Simulation summary

According to PBEsol, Cu solute at the Σ3 (112)[1-10] STGB in fcc Ir (area per solute atom of 0.72 nm²) (remark: the same calculation in r2SCAN missed its lab check) has a segregation energy from a substitutional site in bulk Ir (negative if bound) (most stable site) of -0.20 eV.